Calculated properties

1. InGaZnO4 in a low-density amorphous state at 4.75 g/cm³, O atom (bonded to 1 In and 2 Zn at 1.87 to 2.05 Å), quenched sample no. 2, free of defects: LAK on r2SCAN geometries (remark: such values missed their lab check; a learned potential made the glass) ¹⁷O quadrupole coupling constant (C_Q) 5.73 MHz